Simulation summary

According to DFT-LDA, a (111) slab of Cu (copper) (film thickness 10.5 Å) has a density of electronic states g(E) within roughly 0.2 eV on either side of the Fermi level of 0.305 states/eV per atom.
According to DFT (PBEsol), a (110) slab of NbAs2 (niobium diarsenide) in I4/mmm (film thickness 9.6 Å) has a density of electronic states g(E) within roughly 0.2 eV on either side of the Fermi level of 0.402 states/eV per atom.
At the DFT-LDA level, a freestanding sheet of NbTaPdS6 in Cm (N = 2 layers) shows a density of electronic states g(E) within roughly 0.2 eV on either side of the Fermi level of 0.154 states/eV per atom.
According to PBE+D3(BJ), FeS (iron monosulfide) in P4/nmm has a density of electronic states g(E) within roughly 0.2 eV on either side of the Fermi level of 0.522 states/eV per atom and a mean magnitude of the group velocity on the Fermi surface of 3.109 10⁵ m/s.
According to PW91, Co4ZrCaSi4 in C2/m has a density of electronic states g(E) within roughly 0.2 eV on either side of the Fermi level of 0.542 states/eV per atom.
At the DFT (PBEsol) level, an AgHf2(001) slab in I4/mmm (film thickness 11.8 Å) shows a density of electronic states g(E) within roughly 0.2 eV on either side of the Fermi level of 1.435 states/eV per atom.
At the DFT (PBEsol) level, a MoTiN(110) slab in I41md (film thickness 7.4 Å) shows a density of electronic states g(E) within roughly 0.2 eV on either side of the Fermi level of 0.836 states/eV per atom.
At the r2SCAN meta-GGA level, the (100) surface of HfZrTi4N6 in C2/m (4.6 Å film) shows a density of electronic states g(E) within roughly 0.2 eV on either side of the Fermi level of 0.460 states/eV per atom.